Simulation summary

| compound | symmetry | method | result |
|---|---|---|---|
| Cu6Zn3Ge | P21/m | r2SCAN | copper 3d density of states at the Fermi energy per eV per copper atom 0.076; zinc 3d density of states at the Fermi energy per eV per zinc atom 0.007; germanium 4s density of states at the Fermi energy per eV per germanium atom 0.085; germanium 4p density of states at the Fermi energy per eV per germanium atom 0.36 |
| Sn2SbTe | I41/amd | r2SCAN+rVV10 | tin 5s density of states at the Fermi energy per eV per tin atom 0.14; tin 5p density of states at the Fermi energy per eV per tin atom 0.20; antimony 5s density of states at the Fermi energy per eV per antimony atom 0.024; antimony 5p density of states at the Fermi energy per eV per antimony atom 0.44; tellurium 5s density of states at the Fermi energy per eV per tellurium atom 0.015; tellurium 5p density of states at the Fermi energy per eV per tellurium atom 0.28 |
| La4PdSi3 | Pmm2 | r2SCAN | lanthanum 5d density of states at the Fermi energy per eV per lanthanum atom 0.70; lanthanum 4f density of states at the Fermi energy per eV per lanthanum atom 0.081; palladium 4d density of states at the Fermi energy per eV per palladium atom 0.18; silicon 3p density of states at the Fermi energy per eV per silicon atom 0.30 |
| Ni2BiTe | P-6m2 | r2SCAN | nickel 3d density of states at the Fermi energy per eV per nickel atom 0.74; bismuth 6s density of states at the Fermi energy per eV per bismuth atom 0.090; bismuth 6p density of states at the Fermi energy per eV per bismuth atom 0.30; tellurium 5s density of states at the Fermi energy per eV per tellurium atom 0.045; tellurium 5p density of states at the Fermi energy per eV per tellurium atom 0.49 |